Computed values

balanced reaction MoO2Cl2(g) + 3 CH3CH2OH(g) ⟶ Mo(s) + 2 H2O(g) + 2 HCl(g) + 3 CH3CHO(g) by ωB97M(2) with measured sublimation enthalpies (remark: the same calculation in ωB97M-V missed its lab check) => reaction enthalpy at 298 K 2.02 eV
EtI adsorbed on amorphous SiO2 with 4.1 F per nm², molecular adsorption, coverage 0.69 nm⁻² by r2SCAN+rVV10 (remark: not checked against measurements; one small patch, and a learned potential made the glass; the surface is metastable, as it has a lower form) => adsorption energy (negative if bound) -0.47 eV
Ge_2Si≡Ge• centre near the interface of SiO2 on relaxed Si0.25Ge0.75(001), z = 0.5 Å into Si0.25Ge0.75, with z = 0 at interface 2 by HSE06 hybrid DFT (remark: one site in one model; one charge is only metastable; this method failed its lab check on Si and SiC) => vertical level above valence band of Si0.25Ge0.75 (charge +1 to 0) -0.11 eV, relaxation energy after the vertical transition (charge +1 to 0) 0.30 eV, mass-weighted displacement ΔQ between the charge states (+1/0) 3.5 amu^½ Å
elementary step Rh(CO)4* → Rh(CO)3* + CO* on Rh(111) in the presence of 4.0 preadsorbed CO per nm², surface cell area 1.01 nm² by r2SCAN+rVV10//rev-vdW-DF2 (remark: this method puts whole depositions too far uphill; a ligand is bound by another atom than usual; the slab's lower magnetic state isn't used) => reaction energy (each species adsorbed separately) -0.56 eV
Ce-doped monoclinic Hf0.5Zr0.5O2 (P21/c) with 6.25% of cation sites substituted, polar-phase (001) in-plane lattice, ε_∥ = -2%, this phase in its lowest-energy epitaxial orientation, single quasirandom Hf15Zr15Ce2O64 supercell by r2SCAN+rVV10 (remark: not checked against measurements) => mean static permittivity (at fixed strain) 18.5, static permittivity normal to the film (at fixed strain, with its long axis along the film's normal and its twofold axis in the film's plane) 16.1, mean optical permittivity 4.89, lowest principal static permittivity (at fixed strain) 15.8, middle principal static permittivity (at fixed strain) 19.3, highest principal static permittivity (at fixed strain) 20.5
one iridium atom on free-standing monolayer 1H-WS2 with a vacancy of one tungsten and all its six sulfur neighbours, landing site, 74 atoms in the sheet supercell by r2SCAN+rVV10 => highest filled level relative to the vacuum (on the atom's side) -5.76 eV, lowest empty level relative to the vacuum (on the atom's side) -5.53 eV
alpha-Al2O3 (space group R-3c), interstitial W, charge +1, spin 1/2, about Ci symmetry, nucleus: W with 6 O at 2.13 to 2.15 Å and 2 Al at 2.28 Å, part of the defect and with the most spin by PBEsol on HSE06 geometries => net spin on the atom (in its Voronoi cell) 0.677 electrons
amorphous HfO2 surface with an OH density of 6.7 nm⁻², (cyclopentadienyl)tris(dimethylamido)hafnium adsorbed on a full inhibitor layer of benzenethiol (bound by PhSH + OH* → C6H5S* + H2O; 4.2 per nm²), less one molecule per cell,, 1.19 nm² supercell by transition-state theory on rev-vdW-DF2//r2SCAN+rVV10 (remark: not checked against measurements; one patch of a glass that a learned potential made; with estimated vibrations) => Arrhenius activation energy of molecular desorption (250 °C) 0.65 eV, log10 of the rate constant of molecular desorption in s⁻¹ (150 °C) 11.3, log10 of the rate constant of molecular desorption in s⁻¹ (250 °C) 12.8
an isolated pair of neutral Si and Xe atoms, lowest electronic state found, spin-unrestricted by scalar-relativistic r2SCAN => net number of unpaired spins (2 Å apart) 2, net number of unpaired spins (2.2 Å apart) 2, net number of unpaired spins (2.4 Å apart) 2, net number of unpaired spins (2.6 Å apart) 2, net number of unpaired spins (2.8 Å apart) 2
a-InGaO (In:Ga = 1:5), Ga atom (neighbours O at 1.86, 1.89 and 1.89 Å; nearest metal Ga at 2.80 Å; 1.6 Å from the defect) with the most spin in its sphere at an O vacancy (charge +1; the missing O was bonded to 3 Ga; nearest metals Ga at 1.6 Å, Ga at 1.8 Å, Ga at 2.1 Å, Ga at 3.2 Å and Ga at 3.9 Å) by LAK on r2SCAN geometries (remark: not checked against measurements; a learned potential made the glass; the isotropic part lacks core polarization; this form is never the stable one in HSE06) => isotropic ⁶⁹Ga hyperfine coupling 1591 MHz, principal ⁶⁹Ga hyperfine value (smallest in size) 1522 MHz, principal ⁶⁹Ga hyperfine value (middle in size) 1525 MHz, principal ⁶⁹Ga hyperfine value (largest in size) 1728 MHz
borosilicate glass (Si30B8O72 model, Si:B = 15:4), reaction B-O + HF → B-F + H-O of one molecule with one B-O bond, search over bonds of this kind, lowest result by rev-vdW-DF2 on r2SCAN+rVV10 geometries (remark: barely checked against measurements; the glass is a bond-switching model; probably about 0.2 eV too low, to judge by coupled cluster on molecules) => transition-state energy (relative to the free gas and the empty glass) 0.34 eV
zinc-blende InP (space group No. 216), O-vacancy pair (O_P–Vac_In), charge -2, atom: P with 3 In at 2.52 to 2.53 Å, 2.2 Å from the defect by r2SCAN meta-GGA => Bader charge of P (ground state) -0.68 e, change in the Bader charge of P (from the perfect crystal) 0.14 e
free-standing (110) slab of monoclinic (P21/c) ZrO2 with 8 cation layers, 39 Å² surface cell, 1 H2O added to each of the top and bottom faces by r2SCAN+rVV10 (remark: not checked against measurements; sensitive to the arrangement of H; the k-mesh can miss a band edge) => ionisation energy (mean of both faces) 6.81 eV, electron affinity (mean of both faces) 2.58 eV, calculated band gap (counting any surface states) 4.23 eV
reactant complex of the gas-phase reaction Mo(cyclo[CH2CHCHCHCHCHCH])(CO)2 + HOSiH2OSiH2OH → MoH(cyclo[CH2CHCHCHCHCHCH])(OSiH2OSiH2OH)(CO)2, singlet; second reactant: a molecular model of a pair of neighbouring silanols; surface modeled: silica by PW6B95-D3(BJ)//ωB97X-D3(BJ) (remark: not checked against measurements) => enthalpy at 298 K relative to the separated reactants -112.8 kJ/mol
gas-phase dissociation Ni(EtCp)H → Ni(EtCp) + H by r2SCAN-D4//ωB97X-D3(BJ) (remark: not checked against measurements) => bond dissociation energy at 0 K 3.20 eV
Cl-covered Ge(111), reaction SiH4(g) + Cl* → SiH3* + HCl(g) (exchange with a surface group; the two bonds swap partners) at a surface Ge atom, 1.25 nm² surface cell by r2SCAN+rVV10 (remark: not checked against measurements) => adsorption energy before reaction (negative if bound) -0.13 eV, reaction energy (from the separated reactants to the separated products) 0.16 eV, reaction energy (from the separated reactants to the adsorbed products, before desorption) -0.03 eV, desorption energy of the gaseous product 0.18 eV
amorphous InGaZnO_x (In/Ga/Zn molar ratio 1/1/2), O atom (bonded to 1 Ga and 2 Zn at 1.80 to 1.97 Å), quenched, defect-free, sample ID 1 by r2SCAN meta-GGA (remark: such values missed their lab check; a learned potential made the glass) => quadrupole coupling C_Q of ¹⁷O 3.31 MHz, field-gradient asymmetry η 0.48
the gas-phase dissociative ionization e⁻ + BiF → Bi + F⁺ + 2 e⁻ by CCSD(T)//ωB97X-D3(BJ) (remark: not checked against measurements) => thermochemical threshold energy at 0 K 21.18 eV
the reaction Ru(cyclo[C(CHCH3)CHCHCHCHCH])* → Ru* + cyclo[C(CHCH3)CHCHCHCHCH]* on Ru(0001) by rev-vdW-DF2 (remark: this method puts whole depositions too far uphill) => reaction energy (each species adsorbed separately) -0.45 eV
a-GaZnO (Ga:Zn = 1:5), Zn atom (neighbours O at 1.91, 1.92 and 1.95 Å; nearest metal Zn at 2.89 Å; 1.85 Å from the defect) at an O vacancy (charge +1; the missing O was bonded to 1 Ga and 2 Zn; nearest metals Ga at 1.7 Å, Zn at 1.9 Å, Zn at 2.0 Å, Ga at 3.1 Å and Zn at 3.2 Å) by HSE06 on r2SCAN geometries (remark: a learned potential made the glass; this form is never the stable one in HSE06) => net s spin on the atom (in its PAW sphere) 0.009 electrons, net p spin on the atom (in its PAW sphere) 0.022 electrons, net d spin on the atom (in its PAW sphere) 0.011 electrons
H-terminated Si0.5Ge0.5(100)-(2×1) (one H per dimer atom), Zn atom (in C2H5Zn; bonded to C, and to Ge of the surface) of reacted ZnEt2 (split into C2H5Zn (on Ge) and C2H5 (on Si)), adsorption density 0.82 nm⁻² by PBEsol ΔSCF on r2SCAN+rVV10 geometries (remark: its lab check passed, but had no case like this; one random arrangement of the alloy; its calibration, in a metal, may not carry over; other products may be lower) => core-level Zn 2p3/2 binding energy (from the vacuum level of the adsorbate-free surface, calibrated to one measured line) 1027.09 eV
fluorinated ZnO(10-10) in the wurtzite structure, 11.9×10¹⁴ F/cm², reaction Zn* + 2 F* + 2 HBr(g) → Zn vacancy + ZnBr2(g) + 2 HF(g) at a top Zn atom (originally bonded to 4 F and 1 O), 1.34 nm² surface cell by r2SCAN+rVV10 (remark: this method missed its lab check on which materials etch; the surface is metastable, as it has a lower form) => overall reaction energy per atom removed 1.11 eV
initially bare Pt(111), after adsorbing 5.0 I per nm², removal of one surface atom as Pt(g), 0.80 nm² cell by r2SCAN+rVV10 (remark: not checked against measurements; an upper bound) => removal energy (at the easiest site found, with any ligands taken from the surface) 6.55 eV
interstitial vanadium inside the layer in free-standing monolayer 2H-MoS2 by dielectric-dependent range-separated hybrid r2SCAN => most stable charge with Fermi level in mid gap 0.00 e, highest stable charge 1 e, lowest stable charge -1 e
LaPd2Si2 (space group No. 139), single-crystalline, (101) top surface, in-plane current with I ⟂ [010], specularity parameter p = 0 at all surfaces by r2SCAN + a Boltzmann size-effect model (remark: not checked against measurements; its bulk resistivity comes from a calculation that missed its lab check) => square-wire resistivity at 295 K (5 nm wide) 28.1 μΩ cm, square-wire resistivity at 295 K (10 nm wide) 20.4 μΩ cm, square-wire resistivity at 295 K (20 nm wide) 16.5 μΩ cm
bond scission in a free Ru(O2CH)2 molecule to form Ru(O2CH) and O2CH by PBE0-D3(BJ)//ωB97X-D3(BJ) (remark: not checked against measurements) => bond dissociation energy at 0 K 4.38 eV
MnP-type NiSi, Li substituting for Ni (Li_Ni) by r2SCAN meta-GGA (remark: not checked against measurements) => relaxation volume 2.9 Å³, slope of the formation energy with tensile biaxial strain in the (001) plane -39 meV/%, slope of the formation energy with tensile strain under uniaxial stress along [100] -13 meV/%
amorphous InGaZnO4 of low density (5.53 g/cm³), In atom (neighbours O at 2.08, 2.15, 2.25 and 2.30 Å; nearest metal Zn at 2.91 Å; 3.59 Å from the defect) with the most spin in its sphere at an O vacancy holding one H (charge 0; as H on metal; the missing O was bonded to 2 In and 1 Ga; nearest metals Ga at 1.7 Å, In at 2.6 Å, Ga at 2.9 Å, Zn at 3.2 Å and Ga at 3.5 Å) by LAK on r2SCAN geometries (remark: a learned potential made the glass; it may ionize in a larger cell; this form is never the stable one in HSE06) => net s spin on the atom (in its PAW sphere) 0.161 electrons, net p spin on the atom (in its PAW sphere) 0.054 electrons, net d spin on the atom (in its PAW sphere) -0.006 electrons
YF3(010), reaction Y* + F* + H(Me2amd)(g) → Y(Me2amd)* + HF(g) (Me2amd = N,N'-dimethylacetamidinate) at a top Y atom (originally bonded to 8 F), 1.66 nm² cell by HSE06-D3(BJ)//r2SCAN+rVV10 (remark: not checked against measurements) => reaction energy of the ligand's uptake 0.56 eV
CH3O overlayer on CsCl-structured RuSi(110) with both Ru and Si exposed, surface cell area 0.97 nm² by rev-vdW-DF2 (remark: not checked against measurements) => mean formation energy per adsorbate (1.0 per nm², against CH4(g), H2O(g) and H2(g)) 0.63 eV, mean formation energy per adsorbate (2.1 per nm², against CH4(g), H2O(g) and H2(g)) 0.60 eV, mean formation energy per adsorbate (4.1 per nm², against CH4(g), H2O(g) and H2(g)) 0.62 eV, mean formation energy per adsorbate (5.1 per nm², against CH4(g), H2O(g) and H2(g)) 0.64 eV, mean formation energy per adsorbate (6.2 per nm², against CH4(g), H2O(g) and H2(g)) 0.63 eV, mean formation energy per adsorbate (8.2 per nm², against CH4(g), H2O(g) and H2(g)) 0.69 eV
bare TiN(100), (1-ethyl-1,4-cyclohexadiene)(ethylbenzene)ruthenium adsorbed on a full inhibitor layer of bis(dimethylamino)dimethylsilane (bound by SiMe2(NMe2)2 → SiC4H12N* + C2H6N*; 1.1 per nm²), 1.78 nm² cell by optB88-vdW//r2SCAN+rVV10 (remark: not checked against measurements; its electronic state is in doubt) => molecular adsorption energy (negative if bound) -0.97 eV
CH3N(C)CH2CO/Ni(111) adsorption system by rev-vdW-DF2 (remark: this method missed its lab check) => formation energy (against CH4(g), NH3(g), H2O(g) and H2(g)) 4.48 eV